Simulation summary

orthorhombic nickel germanide (space group Pnma), (210) facet, spin-paired calculation / r2SCAN / work function: 4.97 eV
CoPd11Tl12 (space group Fmmm) / r2SCAN / energy of formation: -0.19 eV/atom
LiLu(NO3)4 (space group I-4), (301) facet / r2SCAN / surface energy: 0.08 J/m2
TlYbZnCl7 (space group P-1) / r2SCAN (remark: the magnetic order is undecided) / largest atomic moment: 0.82 μB / magnetisation: 0.04 T / size of the spin polarisation at Fermi level: 100 % / lead of parallel spins over the best other order: 0.0 meV per magnetic atom
CaMoO3 (space group Pbcm), bands: r2scan, kelvin: 600 / r2SCAN+DMFT on the frontier bands at 600 K, paramagnetic / paramagnet's lasting local moment along one axis by DMFT on the frontier bands: 1 μB
V3Si2O5(OH)4 (space group P31m) / r2SCAN+U / energy of formation: -2.15 eV/atom
AgInTe2 (space group P-4m2), start: HSE06 / G0W0@HSE06 with spin-orbit coupling / margin of the class by G0W0: 0.75 eV / inversion energy by G0W0 (negative if inverted): 0.75 eV
Ba3NF3 (space group P21/m), (10-1) facet / r2SCAN / surface energy: 0.25 J/m2